- GeS2 (space group P42/nmc), Cu substitutional on Ge (Cu_Ge), 1 in 8: rev-vdW-DF2 (remark: doubtful) total spin moment per cell 0.261 μB, max. atomic spin moment m_s 0.060 μB
- Nb3VAu2 (space group Amm2): DFT-r2SCAN average distance between V and its 12 nearest neighbours 2.886 Å
- Hf4AlGe7 (space group C2): DFT-r2SCAN unit-cell edge length a 5.336 Å, unit cell dimension b 5.336 Å, lattice parameter c 15.13 Å
- MgV2ZrO6 (space group R3), Ti substitutional on vanadium (Ti_V) (site 1 of 2), 1 in 8: HISS calculated HOMO-LUMO gap 2.500 eV, total spin moment per cell 15 μB, max. atomic spin moment m_s 2.345 μB
- MoCoSi (space group F-43m), (110) surface, 9.7 Å film: DFT-PBEsol magnetization M 0.00 μB per atom
- Ru3P2 (space group P-3m1), neutral Ru-on-P antisite defect (Ru_P), 30-atom cell: DFT (LDA) density of states within about 0.4 eV of the Fermi energy 0.593 states/eV per atom
- HfNb2MoC4 (space group C2/m), (010) surface, 6.3 Å film: HSE12s (remark: doubtful: it includes the strain energy of another functional's geometry) surface energy σ 3.21 J/m2
- Zr4AuGa (space group P4/mcc), neutral vacancy on the Zr sublattice (V_Zr), 24-atom cell, from the pure elements: DFT-r2SCAN E_f 2.98 eV
- Cs2Ni3S4 (space group Fmmm), (110) surface, 10.1 Å film: DFT-PBEsol max. atomic spin moment m_s 0.498 μB
- HfSn2S3Se3 (space group P3m1): DSH calculated maximum bandgap in the neighbourhood of the Fermi energy 1.518 eV, calculated HOMO-LUMO gap 1.518 eV
- orthorhombic CaZrO3, Pb substitutional on Ca (Pb_Ca), 1 in 8: r2SCAN0 calculated maximum bandgap in the neighbourhood of the Fermi energy 5.711 eV, calculated HOMO-LUMO gap 5.711 eV
- Mg3Y3PtGa2 (space group P31m), neutral vacancy on the Y sublattice (V_Y), 27-atom cell, from the pure elements: r2SCAN+SOC (remark: doubtful: it includes the strain energy of another functional's geometry) E_f 3.66 eV
- CrAlF6 (space group R-3), neutral Cu interstitial (Cu_i), 32-atom cell, from the pure elements: DFT-PBEsol E_f 3.39 eV
- BaSrGeAs2 (space group P21): HSEsol strong-absorption onset (α = 10 μm⁻¹) 1.572 eV, optical reflectivity at a wavelength of 589 nm 34.85 %, optical constant n at 589 nm 3.614, optical constant k at λ = 589 nm 0.949, optical constant n at 193 nm 1.534, optical constant k at λ = 193 nm 1.993
- rock-salt NpS, (001) surface, 8.1 Å film: MVS density of states within about 0.2 eV of the Fermi energy 1.400 states/eV per atom, electron spin polarization in an energy window around E_F 77.36 %, max. atomic spin moment m_s 3.858 μB
- SiO2 (space group P212121), Be substitutional on Si (Be_Si) (site 2 of 2), 12.5% Be: DFT-r2SCAN unit-cell edge length a 6.728 Å, unit cell dimension b 6.962 Å, lattice parameter c 7.269 Å, ⟨d_NN⟩ (dopant site, 4-fold coordination) 1.589 Å, volumetric strain based on volume per atom -1.067 %
- SrRhZn, (100)-oriented film, about 9 Å thick (on the ordered crystal's own axes): DFT-HSE06 (remark: doubtful) density of states within about 0.2 eV of the Fermi energy 0.234 states/eV per atom
- LaYMg5Cd (space group P4/mmm): r2SCAN+D3(BJ) formation energy per atom -0.15 eV/atom
- kesterite Cu2ZnSnS4, Pt substitutional on Cu (Pt_Cu) (site 2 of 2), 1 in 8: SG4 calculated HOMO-LUMO gap 0.000 eV
- Sc2SbAsS6 (space group Pm): rVV10 B_0 38 GPa
- ZrAuIn (space group P63/mmc): DFT-PBEsol single-crystal elastic constant C33 211.3 GPa, single-crystal elastic constant C44 27.54 GPa, polycrystalline Poisson's ratio ν (Hill average) 0.366, polycrystalline longitudinal sound velocity 3.952 km s⁻¹, transverse acoustic velocity v_T in polycrystalline form 1.815 km s⁻¹, Debye temperature (elastic) 224.5 K
- hexagonal WN (space group P-6m2), Co substitutional on W (Co_W), 1 in 18: MS0 (remark: doubtful: it includes the strain energy of another functional's geometry) ΔE_sub -1.42 eV
- BaIrGaO6 (space group P312): MACE-MPA-0 (machine-learned potential) formation energy per atom -1.62 eV/atom
- WPt5Cu4 (space group P4/mmm), (110) surface, 3.9 Å film: DFT-r2SCAN surface energy σ 2.19 J/m2